Calculated properties

| crystal | system | theory | remark | stable charge state q for any E$_F$ in the a-InGaZnO$_4$ gap [e] |
|---|---|---|---|---|
| near-interface W_Ga plus H in an a-SiO$_2$/a-InGaZnO$_4$ stack | 2.7 Å into the amorphous InGaZnO4 from interface 1 | r²SCAN | one site in one model; shallow levels aren't counted; the passivant doesn't stay bonded at the defect; includes a wider rearrangement of the stack; its depth differs with its charge | 4 |